Calculated properties

Calculations on Ba<sub>3</sub>Sc<sub>2</sub>Ge<sub>4</sub>O<sub>14</sub> [C2] with GW (G0W0@r²SCAN) yield a computed least direct gap of 5.49 eV, a quasiparticle weight at valence top of 0.76, a quasiparticle weight at conduction bottom of 0.84, a computed band gap with spin-orbit coupling of 5.46 eV and a computed least direct gap with spin-orbit coupling of 5.49 eV.
With r2SCAN, we obtain for CsPm(SeO<sub>4</sub>)<sub>2</sub> [P-3] (remark: 4f levels left out) a computed least direct gap of 4.95 eV.